Computed values

Calculations on Na2Bi2SO3 in Imm2 (under 1 GPa) with MACE-MPA-0 (machine-learned potential) yield a volume per atom of 19.7 Å³/atom.